Simulation summary

Na3CeF7 (space group Cm)
functional: r²SCAN with spin–orbit coupling
spin splitting ΔEVB: 4 meV
conduction band spin-splitting energy: 5 meV

Mn9(PO4)8 (space group P-1)
functional: r²SCAN+U
3d orbital population per Mn atom (occupied states): 5.0
occupied Mn 3d band centre relative to the VBM: -3.95 eV
3p orbital population per P atom (occupied states): 1.0
occupied P 3p band centre relative to the VBM: -6.56 eV
2p orbital population per O atom (occupied states): 5.0
occupied O 2p band centre relative to the VBM: -4.39 eV

Tl3TaSe3S (space group R3m)
functional: r²SCAN+rVV10
theoretical minimum direct band gap: 2.33 eV
theoretical band gap in the presence of spin-orbit coupling: 1.91 eV

Ta2NbMoS8 (space group Pmm2)
functional: r²SCAN+rVV10
EFG Vzz (Nb): -7.57 ×10²¹ V/m²
asymmetry parameter η of the Nb EFG tensor: 0.14
Nb quadrupolar coupling constant CQ (absolute value): 58.5 MHz
highest Nb NQR frequency: 9.74 MHz
EFG Vzz (Mo): -7.34 ×10²¹ V/m²
asymmetry parameter η of the Mo EFG tensor: 0.08

CsAgAlF6 (space group Pnma)
functional: r2SCAN
magnetic transition temperature (MFA): 204 K
Weiss constant θ: -213 K
magnon band width: 103 meV
maximum magnon velocity: 57 km/s
slowest magnon speed: 3.4 km/s

NiPd2Se4 (space group C2/m)
functional: r2SCAN
Fermi-level density of states: 0.49 per eV per atom

cubic Laves phase LuIr2
functional: r2SCAN
N(EF) with SOC: 0.68 per eV per atom
atomisation energy per atom including spin-orbit effects: 6.55 eV atom⁻¹

Ta2Ni9Al (space group P4/mmm)
functional: r2SCAN
avg. Im ε_inter for λ from 800 to 2500 nm: 35

MgMnTe2 (space group R3m)
functional: HSE06
theoretical minimum direct band gap: 3.21 eV
theoretical band gap in the presence of spin-orbit coupling: 2.89 eV

Dy3CuSnS7 (space group P63)
functional: r2SCAN
mh* (ab plane): 1.0 m_e
hole effective mass along the c axis: 2.7 m_e

AgSnSbSe3 (space group P21/m)
functional: r²SCAN+rVV10
mean Bader charge on silver atoms: 0.24 e
mean Bader charge on tin atoms: 0.93 e
mean Bader charge on antimony atoms: 0.99 e
mean Bader charge on selenium atoms: -0.72 e

Pd8Sn2S (space group Immm)
functional: r2SCAN
theoretical band gap in the presence of spin-orbit coupling: 0.00 eV

YMgIr2Ga2 (space group P-3m1)
functional: r2SCAN
volume per atom: 17.6 A^3/atom

TlBaPuCl6 (space group Cc)
functional: r²SCAN+U
shortest Pu–Cl bond length: 2.73 Å
shortest Ba–Cl bond length: 3.07 Å
shortest Tl–Cl bond length: 3.22 Å

Nb6FeCu (space group I4/mmm)
functional: r2SCAN
mean Bader charge on niobium atoms: 0.26 e
mean Bader charge on iron atoms: -0.70 e
mean Bader charge on copper atoms: -0.84 e

Li3CmTe3 (space group R-3)
functional: r²SCAN+rVV10
mn* parallel to the (001) plane: 16 m_e

C12H13ClN2O3 (space group P21)
functional: r²SCAN+rVV10
2p orbital population per N atom (occupied states): 2.8
occupied N 2p band centre relative to the VBM: -5.41 eV
3p orbital population per Cl atom (occupied states): 4.9
occupied Cl 3p band centre relative to the VBM: -3.89 eV

Zr2MnIr2CuAl2 (space group P-4m2)
functional: r2SCAN
bulk modulus B: 166 GPa

Hf4AuInN2 (space group P-6m2)
functional: r2SCAN
R(450 nm): 47 %
R(550 nm): 52 %
R(633 nm): 59 %
R(650 nm): 60 %

La5Ag2Bi (space group I4/mcm)
functional: r2SCAN
mean Bader charge on lanthanum atoms: 0.99 e
mean Bader charge on silver atoms: -1.58 e
mean Bader charge on bismuth atoms: -1.79 e

Sr4CoO6 (space group R-3c)
functional: r²SCAN+U
3d orbital population per Co atom (occupied states): 7.0
occupied Co 3d band centre relative to the VBM: -3.40 eV
2p orbital population per O atom (occupied states): 5.2
occupied O 2p band centre relative to the VBM: -1.69 eV

Ba2HTeO6 (space group P1)
functional: r2SCAN
effective mass of electrons at an angle of 2° to the crystallographic a axis: 7.4 m_e

Mg6AgAu5 (space group Cmmm)
functional: r2SCAN
mean Bader charge on magnesium atoms: 1.61 e
mean Bader charge on silver atoms: -1.01 e
mean Bader charge on gold atoms: -1.73 e

KGaTi2O6 (space group C2/c)
functional: r2SCAN
EFG Vzz (K): 2.57 ×10²¹ V/m²
asymmetry parameter η of the K EFG tensor: 0.24
K quadrupolar coupling constant CQ (absolute value): 3.74 MHz
highest K NQR frequency: 1.89 MHz
EFG Vzz (Ga): -2.30 ×10²¹ V/m²
asymmetry parameter η of the Ga EFG tensor: 1

LaNiAl4Ge2 (space group R-3m)
functional: r2SCAN
Ni quadrupolar coupling constant CQ (absolute value): 5.61 MHz
highest Ni NQR frequency: 2.80 MHz
EFG Vzz (Ge): -1.01 ×10²¹ V/m²
asymmetry parameter η of the Ge EFG tensor: 0.00
Ge quadrupolar coupling constant CQ (absolute value): 4.80 MHz
highest Ge NQR frequency: 0.800 MHz

α-MoO3
functional: r²SCAN+rVV10
mean Bader charge on molybdenum atoms: 2.81 e
mean Bader charge on oxygen atoms: -0.94 e

La2MgS4 (space group Pnma)
functional: r²SCAN with spin–orbit coupling
Eg (r2SCAN+SOC): 3.20 eV

HfZr6Bi2 (space group P-62m)
functional: r2SCAN
ΔEf: -0.23 eV atom⁻¹

CsTlBeBr4 (space group P21/m)
functional: r²SCAN+rVV10
average Bader volume of Cs: 38.4 Å³
average Bader volume of Tl: 30.5 Å³
average Bader volume of Be: 2.1 Å³
average Bader volume of Br: 38.1 Å³

LaMgNi2P2 (space group P-3m1)
functional: r2SCAN
volume per atom: 16.0 A^3/atom

CrNiPt3 (space group Cmcm)
functional: r2SCAN
resistivity–mean free path product along the worst axis: 24.7 ×10⁻¹⁶ Ω m²

AlB2-type LuB2
functional: r2SCAN
mean Bader charge on lutetium atoms: 1.61 e
mean Bader charge on boron atoms: -0.80 e